Calculations on an atomically thin sheet of gallium telluride (GaTe) (in-plane strain: +0.75%, biaxial) with DFT-PBE yield an average nearest-neighbor distance of 2.594 angstrom, a vertical height h between the lowest and highest atoms of 4.998 angstrom, a shortest bond length from Te to its first coordination sphere of 2.712 angstrom and a longest Te bond length in the first coordination shell of 2.712 angstrom.

Calculations on trigonal tin selenide (SnSe₂) (P3̄m1) (constrained to the PtSe₂ lattice) with PBE+D3(BJ) yield an average nearest-neighbor distance of 2.649 angstrom and a ⟨d⟩ from the Sn site to its 6 NNs of 2.649 angstrom.

Calculations on rhombohedral CsGeBr₃ (under biaxial strain of +2% in the (0001) plane, other dimensions fixed) with DFT-PBE yield an average nearest-neighbor distance of 2.872 angstrom, a shortest bond length from Ge to its first coordination sphere of 2.562 angstrom and a longest Ge bond length in the first coordination shell of 2.562 angstrom.

With DFT (LDA), we obtain for tetragonal tin sulfide (SnS₂) (I4̄2d) (under +3.6% shear between [001] and [110]) an average nearest-neighbor distance of 2.397 angstrom, a shortest bond length from Sn to its first coordination sphere of 2.395 angstrom and a longest Sn bond length in the first coordination shell of 2.406 angstrom.

Calculations on tetragonal PbSiGe₂ (P4̄m2) (constrained to the SnSiGe₂ lattice) with DFT-r2SCAN yield an average nearest-neighbor distance of 2.473 angstrom and a ⟨d⟩ from the Pb site to its 4 NNs of 2.640 angstrom.

With DFT-PBEsol, we obtain for tetragonal indium manganese tin telluride (In₂MnSnTe₄) (I4̄2m) (under biaxial strain of +1.6% in the (001) plane, other dimensions fixed) an average nearest-neighbor distance of 2.899 angstrom, a shortest bond length from Mn to its first coordination sphere of 2.715 angstrom and a longest Mn bond length in the first coordination shell of 2.715 angstrom.

Calculations on hexagonal calcium tantalum telluride (CaTaTe₃) (P6₃/mmc) (constrained to the SrTaTe₃ lattice) with DFT-PBEsol yield an average nearest-neighbor distance of 2.966 angstrom and a ⟨d⟩ from the Ca site to its 12 NNs of 3.713 angstrom.

Calculations on cubic intermetallic La₄Rh₃ (I4̄3d) (under biaxial strain of +1.5% in the (110) plane, other dimensions fixed) with DFT-r2SCAN yield an average nearest-neighbor distance of 2.847 angstrom, a shortest bond length from La to its first coordination sphere of 2.843 angstrom and a longest La bond length in the first coordination shell of 2.868 angstrom.

With DFT-r2SCAN, we obtain for trigonal ordered K₁.₅Na₀.₅SeO₄ (P3̄m1) (constrained to the K₃NaS₂O₈ lattice) an average nearest-neighbor distance of 1.886 angstrom and a ⟨d⟩ from the Se site to its 4 NNs of 1.640 angstrom.

With DFT-PBE, we obtain for orthorhombic intermetallic TaMo₆ (Fmmm) (uniaxial [010] strain of +3%, laterally clamped) an average nearest-neighbor distance of 2.736 angstrom, a shortest bond length from Mo to its first coordination sphere of 2.720 angstrom and a longest Mo bond length in the first coordination shell of 3.280 angstrom.

Calculations on rutile TiO2 (P42/mnm) (+1% biaxial strain in the (001) plane, other dimensions held) with DFT-PBEsol yield an average nearest-neighbor distance of 1.948 angstrom, a shortest bond length from Ti to its first coordination sphere of 1.948 angstrom and a longest Ti bond length in the first coordination shell of 2.003 angstrom.

Calculations on tetragonal ordered Zr₀.₅Ti₀.₅O₂ (I4̄m2) (under biaxial strain of +2% in the (001) plane, other dimensions fixed) with DFT (LDA) yield an average nearest-neighbor distance of 1.987 angstrom, a shortest bond length from Ti to its first coordination sphere of 1.957 angstrom and a longest Ti bond length in the first coordination shell of 2.002 angstrom.

Calculations on Ba3HfTi2O9 (Pmm2) (+2.4% biaxial strain in the (100) plane, other dimensions held) with DFT-PBE yield an average nearest-neighbor distance of 2.142 angstrom, a shortest bond length from Ba to its first coordination sphere of 2.831 angstrom and a longest Ba bond length in the first coordination shell of 3.123 angstrom.

With DFT-PBEsol, we obtain for an atomically thin sheet of titanium sulfide (TiS₂) an average nearest-neighbor distance of 2.405 angstrom, a vertical height h between the lowest and highest atoms of 2.854 angstrom, a unit-cell parameter a of 3.353 angstrom and a ⟨d⟩ from the Ti site to its 6 NNs of 2.405 angstrom.

With DFT-PBEsol, we obtain for rhombohedral ordered CsPbBr₁.₅Cl₁.₅ (R3̄m) (under biaxial strain of +2% in the (0001) plane, other dimensions fixed) an average nearest-neighbor distance of 3.131 angstrom, a shortest bond length from Pb to its first coordination sphere of 2.845 angstrom and a longest Pb bond length in the first coordination shell of 2.972 angstrom.

With DFT-r2SCAN, we obtain for C54 RuAl₂ (uniaxial [100] strain of +2%, laterally clamped) an average nearest-neighbor distance of 2.578 angstrom, a shortest bond length from Ru to its first coordination sphere of 2.578 angstrom and a longest Ru bond length in the first coordination shell of 2.764 angstrom.